Calculations on C (space group No. 63) with LDA (remark: doubtful: it includes the strain energy of another functional's geometry) yield a total-energy difference E − E_C2/m of 85.27 meV/atom.